Simulation summary

diamond cubic Si, Se–Te complex (SeSi–TeSi), charge +1, spin 1/2, about C3v symmetry, nucleus: Se with 3 Si at 2.41 to 2.42 Å, part of the defect, 2.41 Å from the atom with the most spin by r2SCAN on HSE06 geometries (remark: probably depends on the cell's size; sensitive to the k-mesh; the isotropic part lacks core polarization; in a test radical the isotropic part was over 25% off the all-electron value) → isotropic part of the ⁷⁷Se hyperfine interaction 802 MHz, axial part b of the ⁷⁷Se hyperfine interaction (A∥ = a_iso + 2b) 17.6 MHz